Computed values

Compound  Space group  System  experimental value  Functional  Remark  Result
SnNiAg  P42/mmc  -  -  DFT-HSE06  -  lowest zone-centre optic mode frequency (negative when imaginary) 34.81 cm⁻¹
NaSr2InI4Br2  P1  -  -  GAM  -  theoretical electronic band gap 3.12 eV
TeS2  R-3m  -2% biaxial strain in the (0001) plane  -  PET-OMAD-S+D3(BJ) (machine-learned potential)  doubtful: it relaxed to a cell whose proportions differ from the given one's by over 8%  lowest zone-centre optic mode frequency (negative when imaginary) 123.1 cm⁻¹
In2AgLa  R3m  -  -  DFT-HSE06  without LO-TO splitting  highest Γ-point phonon frequency 136 cm⁻¹
Ga5HfSc2  I4mm  -  -  optB88-vdW  -  electronic density of states near the Fermi level (within about 0.2 eV) 0.484 states/eV per atom
AlCu2Rh  P4mm  -  -  PET-OMat-S (machine-learned potential)  -  E_form -0.39 eV/atom
SnAg2BeO4  I-4  lattice fixed to that of BeAg2GeO4  -  DFT-HSE06  -  theoretical minimum direct energy gap 1.637 eV
Ga3Ta3B  Imm2  -  -  DFT-PBEsol  -  E_form -0.12 eV/atom
RuIr5Mn2V4  I4/mmm  -  -  PBEsol+DMFT  -  theoretical electronic band gap 0.00 eV
Mg2CdZn2Se5  R3m  -  -  MN12-L  -  CBM effective mass 0.15 mₑ
rock-salt cadmium sulfide  -  uniaxial strain ε = +0.5% along [110]  unstrained CdS (P63mc): electron mobility = 0.03 m²/(V s) (300 K, drift mobility, intrinsic)  PBEsol on HSE06 bands + SOC  doubtful: the k-mesh, or the interpolation on it, may be too coarse  isotropically averaged electron mobility μ_e at 300 K 194.6 cm²/Vs; electron mobility along the stress direction at 300 K 201.9 cm²/Vs; mean transverse electron mobility (⊥ to the loading axis, 300 K) 191.0 cm²/Vs
AuLaOS  Cmme  -  -  DFT-r2SCAN  -  E_form -2.25 eV/atom
Ga3Bi3Te4Se2  P-1  -  -  DFT-HSE06  -  theoretical minimum direct energy gap 0.278 eV
AuPdRhZr  Pmmm  uniaxial strain ε = -0.8% along [010]  -  PET-MAD-S 1.6 (machine-learned potential)  -  lowest zone-centre optic mode frequency (negative when imaginary) 108.2 cm⁻¹
Pd2TlRbCs2S4  Cm  +1.12% [001]/[010] shear strain  -  DFT-PBEsol  doubtful  average high-frequency dielectric constant 7.445; isotropically averaged refractive index n(λ → ∞) 2.728
Al2Pt3Sc  P4/mmm  lattice fixed to that of ScIr3Al2  -  HISS  -  electronic density of states near the Fermi level (within about 0.2 eV) 0.329 states/eV per atom